| Compound | System | Functional | Remark | Transition level below conduction band (+1/-1, between each charge's most stable site, counting only the hydride at -1) [eV] | Transition level below conduction band (+1/-1, between each charge's most stable site) [eV] |
|---|---|---|---|---|---|
| interstitial H in non-crystalline InGaZnO4 | 168-atom model no. 8 | HISS | a learned potential made the glass; not checked against measurements | -0.58 | -0.43 |